Crystal  Space group  System  Theory  Remark  Result  experiment
ZnTe  P6_422  (11-20) slab, 5.0 Å thick  r²SCAN  -  ionization potential 5.09 eV  ZnTe (phase not stated): ionisation energy = 5.76 eV (photothreshold)
CaZnTeO5  C2/c  (110) surface, 10.1 Å film  r²SCAN  -  E_vac − E_CBM 3.71 eV  -
ZrY2Mg6  P6/mmm  -  HSE12s  -  mean density of states in a window of roughly ±0.2 eV centred on EF 0.756 states/eV per atom  -
PdNiSn  P21/m  (010) surface, 9.4 Å film  HSE06  -  calculated band-gap energy 0.00 eV  -
6R-TaSe2  -  Re replacing Ta (ReTa) (site 2 of 2), on 1 of 8 sublattice sites  r²SCAN+rVV10  -  lattice parameter a 3.440 Å; lattice parameter c 38.21 Å; average bond length at the dopant site (6 nearest neighbors) 2.543 Å; ΔV/V (per-atom volumes) -1.132 %  -
NiZrGe  P4/nmm  (100) slab, 13.3 Å thick  HSEsol  -  electron work function 4.02 eV  -
CaBa5  P-62m  (10-10) slab, 12.8 Å thick  r²SCAN  doubtful: the cells may differ in a second way, such as a distortion that only some of them made, so their differences needn't come from the stated change  surface energy 0.35 J/m^2  -
rutile VO2  P4_2/mnm  -  LDA  -  magnetic moment per atom 0.30 μB per atom  -
Au2TlKTe2  P-3m1  neutral native K interstitial (K_i), calculated in a cell of 24 atoms  HSE06  -  mean density of states in a window of roughly ±0.4 eV centred on EF 0.134 states/eV per atom  -
SnGe5  P2_1/m  (001) slab, H-terminated 10.1 Å slab  PBEsol  -  mean density of states in a window of roughly ±0.2 eV centred on EF 0.023 states/eV per atom; excess energy per unit surface area vs. the bulk and free H2 molecules 0.297 J/m^2  -
GaIn2P2As  I-4m2  -  r²SCAN  -  calculated widest band gap in the vicinity of the Fermi level 0.847 eV; calculated E_LUMO − E_HOMO 0.847 eV  -
AgIn5S4Se4  P-42m  neutral Cu interstitial, 28-atom cell, from the pure elements  r²SCAN+D3(BJ)-ATM  -  defect formation enthalpy ΔHf 0.66 eV  -